Within r2SCAN meta-GGA, Y2Pd4GaGe3 [P-4m2] is found to have a width of the photon-energy range with hyperbolic dispersion of 0.00 eV and a mean interband ε″ (800–2500 nm) of 31.